Simulation summary

When the (10-11) surface of CaMg2Sb2 in P-3m1 (17.7 Å film) is calculated with PBE+D3 (remark: doubtful: it includes the strain energy of another functional's geometry), the surface energy is 0.92 J/m2.

We ran vdW-DF2 on trigonal HgCd2ZnO4 (11-20) in No. 156 (6.9 Å thick film) (remark: doubtful: it includes the strain energy of another functional's geometry) and found that its surface energy is 0.82 J/m2.